Calculated properties

Crystal	Case	Method	Remark	Quadrupole coupling C_Q of ⁶⁷Zn [MHz]
underdense amorphous InGaZnO4 of density 5.24 g/cm³	Zn atom (bonded to 4 O at 1.95 to 2.08 Å), defect-free, melt-quenched sample 1	HSE06 on r2SCAN geometries	such values missed their lab check; a learned potential made the glass	-20.4